crystal; space group; case; functional; remark; surface energy referenced to the bulk and molecular H2 [J m⁻²]
diamond-cubic Ge; Fd-3m; (111) surface, 6.7 Å film, hydrogen-capped; PBE; -; 0.287
diamond cubic Si (001); -; H-capped slab of thickness 16.3 Å; PBEsol; -; 0.497
4H-SiC (10-10); -; H-capped slab of thickness 8.0 Å; PW91; doubtful: it includes the strain energy of another functional's geometry; -0.086
ordered Si0.5Ge0.5 (100); Imm2; H-capped slab of thickness 5.9 Å; PBEsol; -; 0.262
ordered Ge0.25Si0.75 (11-20); R3m; H-capped slab of thickness 3.9 Å; PBE; -; 0.169